DFT results

crystal	symmetry	theory	calculated band gap [eV]
Ag4Cl3Br	I-42m	HSE06	2.63